[ωB97M-V/SMD//B3LYP-D4] aqueous oxidation of the Si-Si bond of SiH-Si at a corner of a ten-atom cage cut from silicon and capped with H, as on a (111) face (a cluster model of silicon) by peracetic acid with HF, 3 extra explicit H2O, preassociated etchant at 1 mol/L, multistep oxidation (remark: this method missed its lab check; in ωB97M-V/SMD it lies below a neighboring minimum, so is no barrier from that side): relative Gibbs energy of TS1 (Si-O bond forming and H transfer, 25 °C, separated reactants taken as zero) = 103.3 kJ mol⁻¹
[r²SCAN-D4/SMD//B3LYP-D4] NH3-aided breaking of the Si-H bond of SiF3-H by H2O under aqueous conditions, 3 added explicit waters, c(etchant) = 1 mol/L, along the associative path (remark: this method missed its lab check; no saddle was found, so a constrained structure stands in for it; in ωB97M-V/SMD it lies below a neighboring minimum, so is no barrier from that side): free energy of TS1 with respect to the isolated reactants at 25 °C (Si–O formation with 2 H transfers) = 29.3 kJ mol⁻¹
[ωB97M-V/C-PCM//B3LYP-D4] Si(OH)3-NH2 + H3PO4 reaction in water (Si–N bond breaking, silicon nitride cluster model), 6 added explicit waters, c(etchant) = 1 mol/L, along the associative path (remark: this method missed its lab check; the vibrations don't confirm a saddle): first transition-state free energy referenced to the reactants at infinite separation (silicon–oxygen bond formation, 25 °C) = 5.2 kJ mol⁻¹
[PBE0-D3(BJ)/SMD//B3LYP-D4] the aqueous cleavage of the Si-Si bond of SiH(OH)2-SiH3 (a cluster model of silicon) by OH⁻ with N(CH3)4⁺, 3 further explicit waters, etchant at 1 mol/L, its parts already together, associative path (remark: this method missed its lab check; no saddle was found, so a constrained structure stands in for it): first transition-state free energy referenced to the reactants at infinite separation (silicon–oxygen bond formation, 25 °C) = 28.4 kJ mol⁻¹
[ωB97M-V/C-PCM//B3LYP-D4] SiF3-NHSi(OH)3 + H3PO4 reaction in water (Si–N bond breaking, silicon nitride cluster model), 3 added explicit waters, c(etchant) = 1 mol/L, along the associative path (remark: this method missed its lab check; the vibrations don't confirm a saddle): first transition-state free energy referenced to the reactants at infinite separation (silicon–oxygen bond formation, 25 °C) = 19.1 kJ mol⁻¹
[ωB97M-V/C-PCM//B3LYP-D4] combined attack of HF and H3O⁺ on Si(OH)F2-OH with Si–O bond breaking in aqueous medium, with 3 extra water molecules treated explicitly, 1 mol L⁻¹ preassembled etchant, via an associative pathway (remark: this method missed its lab check): relative Gibbs energy of TS1 (Si-F bond forming and H transfer, 25 °C, separated reactants taken as zero) = 54.2 kJ mol⁻¹, free-energy difference at 25 °C (first intermediate, an adduct, minus separated reactants) = 39.1 kJ mol⁻¹, Gibbs free energy of the second intermediate (adduct) relative to the separated reactants at 25 °C = 11.6 kJ mol⁻¹
[r²SCAN-D4/SMD//B3LYP-D4] aqueous-phase oxidation of the Si-Si bond of SiF3-SiF3 (Si cluster model) by H2O2, 3 extra explicit H2O, [etchant] = 1 M, multistep oxidation pathway (remark: this method missed its lab check; in ωB97M-V/SMD it lies below a neighboring minimum, so is no barrier from that side): first transition-state free energy referenced to the reactants at infinite separation (silicon–oxygen bond formation, 25 °C) = 4.9 kJ mol⁻¹, Gibbs energy of the second transition state relative to the separated reactants (25 °C) = 3.5 kJ/mol, TS4 free energy relative to the separate reactants at 25 °C (Si-O forms, H transfer) = -15.9 kJ mol⁻¹
[LC-ωPBE-D3(BJ)/SMD//B3LYP-D4] Si-Si bond cleavage in SiH(OSiH3)2-SiH3 (a cluster model of the native oxide on silicon) by NH2O⁻ in aqueous solution, 3 added explicit waters, c(etchant) = 1 mol/L, along the associative path (remark: this method missed its lab check; in ωB97M-V/SMD it lies below a neighboring minimum, so is no barrier from that side): relative Gibbs energy of TS1 (Si-O bond forming and H transfer, 25 °C, separated reactants taken as zero) = 27.5 kJ mol⁻¹